trigonal Ga$_4$SSe$_2$Te (P3m1, No. 156) | PET-MAD-S 1.6+D3(BJ) (machine-learned potential) | formation energy: -0.62 eV per atom
rhombohedral CNTi$_2$ (R$\bar{3}$m, No. 166), -3% biaxial strain in the (0001) plane, other dimensions held | CHGNet 0.3.0 (machine-learned potential) | energy relative to the unstrained cell: 33.43 meV/atom | mean in-plane stress, positive in tension: -20.12 GPa